Computed values

HSEsol gives NaBaInP2 [I-4m2] an energy of formation of -0.66 eV/atom. r2SCAN gives Ca3O5Ti [C2/m] an energy of formation of -3.30 eV/atom.